crystal & symmetry & functional & remark & result & lab value \\
\hline
cubic Ti$_{3}$MnN$_{4}$ & Pm$\bar{3}$m & r2SCAN & - & E$_{form}$ -1.61 eV per atom & - \\
hexagonal niobium phosphide & P$\bar{6}$m2 & r2SCAN & - & rigidity modulus 119 GPa; E 296 GPa & - \\
R-3c IrF3(01-12) on Pnma LaRhO3(110) & - & r2SCAN+rVV10 with HSE06 band edges & - & valence band discontinuity ΔE$_{v}$ (positive if higher in the film) 0.0288 eV; conduction band discontinuity ΔE$_{c}$ (positive if higher in the film) 1.11 eV & - \\
hexagonal MoS$_{2}$ (0001) deposited on SnS$_{2}$ (0001) & - & r2SCAN+rVV10 & - & ideal work of separation 0.268 J/m²; shortest interfacial contact distance 3.41 Å; interface dipole potential step ΔV 0.0444 eV & - \\
Ir (111) deposited on CaO (100) & - & r2SCAN+rVV10 & - & shortest interfacial contact distance 2.32 Å; interface dipole potential step ΔV 2.93 eV & - \\
P42/mnm ZnF2(110) on F-43m AlP(110) & - & r2SCAN+rVV10 with HSE06 band edges & - & valence band discontinuity ΔE$_{v}$ (positive if higher in the film) -3.57 eV; conduction band discontinuity ΔE$_{c}$ (positive if higher in the film) 0.314 eV & - \\
tetragonal Rh$_{3}$Ni$_{2}$MgY$_{3}$ & I4mm & r2SCAN & - & rigidity modulus 37 GPa; E 99 GPa & - \\
interface of InP$_{0.6875}$As$_{0.3125}$ with Cd$_{0.375}$Zn$_{0.625}$Se, coherently strained to (110)-oriented InP & - & HSE06+SOC & this method failed a lab check: barrier for electrons & conduction band discontinuity ΔE$_{c}$ (positive if higher in the second layer) 0.0797 eV & - \\
Fm-3m Au(100) on Fm-3m SrSe(100) & - & r2SCAN+rVV10 & - & shortest interfacial contact distance 2.68 Å; interface dipole potential step ΔV 1.85 eV & - \\
WC (11$\bar{2}$0) deposited on Ti (0001) & - & r2SCAN+rVV10 & - & ideal work of separation 6.19 J/m²; shortest interfacial contact distance 2.24 Å; work function of the film minus that of the substrate 0.0423 eV & - \\
Ti (0001)/rock salt-type LiF (001) interface & - & r2SCAN+rVV10 & - & interlayer distance at the interface 2.44 Å & - \\
Nb$_{3}$Al$_{2}$C (110) deposited on Na (110) & - & r2SCAN+rVV10 & - & ideal work of separation 1.22 J/m²; shortest interfacial contact distance 2.81 Å; work function of the film minus that of the substrate 1.21 eV & - \\
P63/mmc Tm(0001) on P63mc GaN(0001)A, fit 3 & - & r2SCAN+rVV10 with HSE06 band edges & this method failed a lab check: a barrier's change between two metals on one substrate; 4f levels left out & n-SBH 1.24 eV; p-SBH 1.95 eV & - \\
orthorhombic V$_{8}$Nb$_{3}$TiB$_{8}$C$_{4}$ & Cmmm & r2SCAN & - & compression modulus 286 GPa & - \\
TaB$_{2}$ (0001) deposited on AlN (0001)A & - & r2SCAN+rVV10 & this method failed a lab check: work of separation & ideal work of separation 4.40 J/m² & - \\
Nb$_{3}$Te (110) deposited on CaTiO$_{3}$ (100) & - & r2SCAN+rVV10 & - & shortest interfacial contact distance 2.01 Å; interface dipole potential step ΔV -0.332 eV & - \\
Cu (111) deposited on MgO$_{2}$H$_{2}$ (0001) & - & r2SCAN+rVV10 & this method failed a lab check: work of separation & ideal work of separation 0.434 J/m² & - \\
CrB-type AlHf & Cmcm & r2SCAN & - & ρ 9.09 g cm⁻³; energy above the lowest-energy combination of other phases 20 meV/atom; cohesive energy 5.43 eV per atom; D(E$_{F}$) 0.51 per eV per atom & density 9.07 g/cm³ (Bf type, powder, X-ray density from cell) \\
trigonal Al$_{2}$Ti$_{4}$O & P$\bar{3}$m1 & r2SCAN & the crystal is unstable & energy released on reaction with solid magnesium 2.03 eV per Mg atom & - \\
ML GeSe contacted by Au (111) & - & r2SCAN+rVV10 with HSE06 band edges & this method failed a lab check: a barrier's change between two contacts, against spectra & n-SBH 1.17 eV; p-SBH 0.700 eV & - \\
W$_{0.75}$Mo$_{0.25}$Se$_{2}$/MoSSe van der Waals heterostructure & - & r2SCAN+rVV10 with HSE06 band edges & - & conduction band discontinuity ΔE$_{c}$ (positive if higher in the top layer) 0.0574 eV & - \\
orthorhombic FeMn$_{2}$B$_{2}$ & Pmmn & r2SCAN & - & compression modulus 215 GPa & - \\
KCl (100)/CsF (100) heterojunction, coincidence cell 2 & - & r2SCAN+rVV10 with HSE06 band edges & - & valence band discontinuity ΔE$_{v}$ (positive if higher in the film) 0.306 eV; conduction band discontinuity ΔE$_{c}$ (positive if higher in the film) -0.446 eV & - \\
tetragonal SnIn$_{2}$ZnP$_{4}$ & I$\bar{4}$2m & HSE06 with spin-orbit coupling where it matters, at 300 K & - & electron density-of-states effective mass (HSE06) 0.10 m_e & - \\
CaMoO$_{4}$ (001)/In$_{2}$O$_{3}$ (100) heterojunction & - & r2SCAN+rVV10 with HSE06 band edges & - & valence band discontinuity ΔE$_{v}$ (positive if higher in the film) -0.761 eV; conduction band discontinuity ΔE$_{c}$ (positive if higher in the film) 1.46 eV & - \\
tetragonal Ti$_{2}$Si & I4/mcm & r2SCAN & - & ρ 4.44 g cm⁻³; energy above the lowest-energy combination of other phases -1 meV/atom; cohesive energy 5.39 eV per atom; D(E$_{F}$) 0.43 per eV per atom & - \\
Fm-3m HfN(100) on Fm-3m TaC(100) & - & r2SCAN+rVV10 & - & ideal work of separation 3.86 J/m²; shortest interfacial contact distance 2.20 Å; work function of the film minus that of the substrate -1.44 eV & - \\
Zr (0001)/A-type sesquioxide-type La$_{2}$O$_{3}$ (0001) interface & - & r2SCAN+rVV10 & - & interlayer distance at the interface 1.41 Å & - \\
P63/mmc Ho(0001) on Fm-3m SrSe(100) & - & r2SCAN+rVV10 & - & shortest interfacial contact distance 3.08 Å; interface dipole potential step ΔV 1.19 eV & - \\
Zr (0001)/ZrO2-terminated cubic perovskite-type BaZrO$_{3}$ (001) interface & - & r2SCAN+rVV10 & - & interlayer distance at the interface 2.02 Å & - \\
ThCl$_{4}$ (100)/hexagonal BN (0001) heterojunction & - & r2SCAN+rVV10 with HSE06 band edges & - & valence band discontinuity ΔE$_{v}$ (positive if higher in the film) -2.39 eV; conduction band discontinuity ΔE$_{c}$ (positive if higher in the film) -2.82 eV & - \\
TaB$_{2}$ (10$\bar{1}$2) deposited on Lu$_{2}$Si$_{2}$O$_{7}$ (110) & - & r2SCAN+rVV10 & this method failed a lab check: work of separation & ideal work of separation 1.55 J/m² & - \\